| Formula | Method | Remark | Thermochemical threshold energy at 0 K [eV] |
|---|---|---|---|
| dissociative electron attachment to gas-phase Ti(O)H yielding TiO⁻ + H | r2SCAN-D4//ωB97X-D3(BJ) | not checked against measurements | 1.44 |